* Ca2MgMoO6 (space group C2/m, #12): r2SCAN meta-GGA high-frequency dielectric constant ε∞ 4.51, ionic part of the relative permittivity 26.4, RI 2.12, birefringence magnitude 0.025, optical reflectivity at photon energies below Eg 0.129, electronic polarisability 14.9 Å³ per formula unit
* CrO9Sn2Sr3 (space group C2/m, #12): r2SCAN+U energy above the ground-state hull 53 meV/atom, theoretical density 6.10 g/cm^3, DFT+SOC formation energy -2.546 eV/atom
* AlErPd (space group Pnma, #62): r2SCAN meta-GGA resistivity ρ at 300 K 28.0 micro-ohm cm
* inverse perovskite BaH3Li: r2SCAN meta-GGA average on-site IFC (Li) 52 N/m, average on-site IFC (Ba) 84 N/m, average on-site IFC (H) 38 N/m